LiBC (space group P63/mmc), neutral B vacancy, 54-atom cell by GGA-PBE → mean outward shift of the defect site's first shell of neighbours 0.170 Å, largest shift of a host atom 0.170 Å